With r2SCAN+rVV10//rev-vdW-DF2, we obtain for the bond-breaking step that turns adsorbed SiHCl3 into adsorbed SiCl3 plus hydrogen adatom on Co/Si-terminated CoSi2(110) (remark: the same calculation in rev-vdW-DF2 missed its lab check; it probably has a faster way to split; no saddle was found on the path; the top lies below the separated reactants or products) an activation energy along the proposed path, from the adsorbed reactant of -0.08 eV and a highest energy on the proposed pathway, relative to the vapor-phase reactant of -0.56 eV.